At the HSE06 hybrid DFT level, huntite-type terbium gallium borate (remark: without spin-orbit coupling) shows a HSE06 conduction-band complexity factor of 1, a minimum eigenvalue of the electron effective mass tensor at the HSE06 level of 0.54 m_0, a HSE06 electron effective mass along the heaviest direction of 0.60 m_0, a minimum vertical separation between the two lowest conduction bands near the CBM (HSE06) of 0.78 eV, an assured n-type complexity factor calculated with the HSE06 hybrid functional of 1 and an assured conduction-band density of states effective mass at the HSE06 level of 0.54 m_0. At the r²SCAN+rVV10 level, Ca2Cd2Bi3 (space group #12) shows a bulk modulus K of 38 GPa. At the r²SCAN+rVV10, against HSE06's band edges level, a H_i center in diindium pentatelluride(I) shows a depth ΔE of the deepest defect level from the closer of Ec and Ev of 0.43 eV, a donor transition level below the conduction band minimum of 0.43 eV, an acceptor ionization energy of 0.90 eV and an E_f(H_i⁺, EF = E_VBM) of 0.82 eV. According to r2SCAN meta-GGA, Nb36PtSi23 (space group #25) has a bulk modulus K of 205 GPa. According to BEEF-vdW, on RPBE's structures, a Fe2Al3(110) slab (space group #139) (slab: large) has an energy of adsorption Ead of nitrogen at the BEEF-vdW level of -1.48 eV. According to r2SCAN meta-GGA, DyMgPd (space group #189) has a cell volume per atom of 21.4 Å³ per atom. At the r2SCAN meta-GGA level, a cubic Laves phase ZrMo2(331) slab shows a surface energy of 2.87 J m⁻². At the r²SCAN+rVV10 level, a La5RuSn2(100) slab (space group #55) shows a surface energy of 0.91 J m⁻².